Simulation summary

According to HSE06 hybrid DFT, a complex of a vacant Ga site and a H interstitial defect in zinc blende gallium(III) arsenide (charge -1, spin 1/2, about Cs symmetry, nucleus: Ga with 4 As at 2.43 to 2.48 Å, 2.43 Å from the atom with the most spin, mean of 2 alike) (remark: probably depends on the cell's size) has a spin-up minus spin-down electron count in the atom's Voronoi cell of 0.007 electrons, a l = 0 projected spin population in the atom's PAW sphere of -0.002 electrons, a p contribution to the site's PAW-sphere spin magnetisation of 0.001 electrons and a d-orbital spin population in the atom's PAW sphere of 0.004 electrons.

According to HSE06 hybrid DFT, a near-interface Si dangling bond with three Si back-bonds at HfSiO4/Si(001) (0.7 Å into the Si from interface 1, the upper (001) face of Si against HfSiO4, Fermi level at the VBM of Si, against H2 molecules) (remark: one site in one model; not checked against measurements) has a defect formation energy with the hydrogen-passivated site as the starting structure, charge +1 of 1.04 eV, a defect formation energy with the hydrogen-passivated site as the starting structure, charge 0 of 1.15 eV and a defect formation energy with the hydrogen-passivated site as the starting structure, charge -1 of 2.08 eV.

According to r2SCAN + defect scattering theory, a substitutional Zn impurity in ruthenium metal (P63/mmc, No. 194) has an average residual resistivity per at.% over crystal directions, dilute limit of 6.40 μΩ cm per at.%, a residual resistivity increase per at.% of defects along [100], dilute limit of 6.84 μΩ cm per at.% and a c-axis residual resistivity per atomic percent in the dilute limit of 5.53 μΩ cm per at.%.

At the ωB97M(2) with measured sublimation enthalpies and rev-vdW-DF2's formation energy of the solid level, the reaction 3 IrCp(CO)2(g) + 10 SiH3Cl(g) → Ir3Si5(s) + 3 CpH(g) + 5 SiCl2(g) + 6 CO(g) + 27/2 H2(g) (remark: the same calculation in ωB97M-V missed its lab check) shows an enthalpy of reaction at 298 K of 6.23 eV.

According to r2SCAN+rVV10, GaMe3 adsorbed on bare α-quartz SiO2(0001), closed by siloxane bridges (molecularly adsorbed at 0.70 per nm²) has a Q_Bader(adsorbate), net of 0.01 e and an adsorption-induced change in vacuum level, ΔE_vac of 0.12 eV.

According to r2SCAN + T-matrix and Boltzmann transport, a substitutional Tl impurity in diamond cubic silicon (Fd-3m, No. 227) (-1 charge state, excluding phonon scattering by free carriers) (remark: this method missed its lab check on dopants that give free carriers) has a lattice thermal conductivity at 300 K for a defect concentration of 1 × 10¹⁷ cm⁻³ of 162 W m⁻¹ K⁻¹, a lattice thermal conductivity at 300 K for a defect concentration of 1 × 10¹⁸ cm⁻³ of 151 W m⁻¹ K⁻¹, a phononic thermal conductivity at 300 K with 1 × 10¹⁹ defects per cubic centimetre of 121 W m⁻¹ K⁻¹ and a 300 K lattice thermal conductivity at a defect density of 1E20 cm-3 of 58.2 W m⁻¹ K⁻¹.

According to HSE06 hybrid DFT, a C vacancy near the interface of SiO2 on 4H-SiC(11-20) (0.8 Å into the 4H-SiC from interface 2, at a site bonded to 1 O + 3 Si) (remark: one site in one model; the defect moves or rebonds away from this site; includes a wider rearrangement of the stack; this method missed its lab check; includes rebonding) has a ΔQ (+2/0) of 9.5 amu^½ Å.

At the r2SCAN meta-GGA level, the hcp Ru(0001) / Al-terminated Cmmm Al2Ti(001) junction (written bottom/top, 15:4 surface unit cells matched, mismatch strain up to 1.8%, each crystal twisted by 13° from the previous one (close-packed rows)) (remark: an idealized interface) shows a d_int between the lower Ru and the upper Al2Ti of 2.16 Å and an interfacial Ru-Al bond length (shortest), lower Ru and upper Al2Ti of 2.39 Å.

At the DD-PBE0 level, interstitial O in amorphous In-Zn oxide (In:Zn = 1:2) (at a site where it rests at charge 0 as a peroxide ion, with O bonded to In at 2.23 Å, In at 2.32 Å, and O bonded to In at 2.19 Å, In at 2.29 Å, In at 2.41 Å) (remark: a learned potential made the glass; not checked against measurements, and a related check on crystals missed; a single hole may be bound too weakly; one site in one model) shows an effective two-electron correlation energy (U_eff) of -0.76 eV.

At the rev-vdW-DF2 level, the H adatom on Si-terminated C54-TiSi2(111) with 18.4 preadsorbed Si atoms per nm² (A = 1.36 nm²) (remark: the surface itself rearranges; the layer rearranges into a lower form than its reference; an adsorbed state may be short-lived; the layer is metastable) shows an adsorbate net charge from Bader charge analysis of -0.62 e, a Δφ on adsorption of 0.18 eV and a largest harmonic frequency of the adsorbed species of 2035 cm⁻¹.

According to PBEsol + non-self-consistent spin-orbit coupling on rescaled r2SCAN geometries, a freestanding 0.62 nm (110) film of ruthenium monosilicide (Pm-3m, No. 221) (number of atomic layers N = 3) has a density of states at the Fermi level of 0.503 states/(eV atom).

At the scalar-relativistic r2SCAN level, a two-atom system of uncharged Al and Ga in free space (ΔE = E_pair − ΣE_atom, lowest electronic state identified) (remark: not checked against measurements) shows a V(r = 0.5 Å) of 795.2 eV, a V(r = 0.6 Å) of 467.7 eV, a V(r = 0.7 Å) of 275.8 eV, a V(r = 0.8 Å) of 162.1 eV, a V(r = 0.9 Å) of 98.59 eV and a V(r = 1 Å) of 62.67 eV.